Simulation summary

- α-cristobalite SiO$_{2}$(101) surface with 4.9 Cl atoms per nm², reaction aniline → NHPh* + H* (by N-H scission, opening one of the surface's Si-O bonds), supercell area 1.63 nm², p$_{gas}$ = 10 Pa: transition-state theory on optB88-vdW//r²SCAN+rVV10 (remark: r2SCAN+rVV10 missed its lab check on sticking probabilities; the product can fall back, so it assumes a further step that takes 1 s; with estimated vibrations) log10 of the net rate per site in s⁻¹ at 150 °C, for this reaction in the absence of competing ones -22.1, log10 of the net rate per site in s⁻¹ at 250 °C, for this reaction in the absence of competing ones -20.6, log10 of the net rate per site in s⁻¹ at 350 °C, for this reaction in the absence of competing ones -19.6, log10 of the net rate per site in s⁻¹ at 450 °C, for this reaction in the absence of competing ones -18.9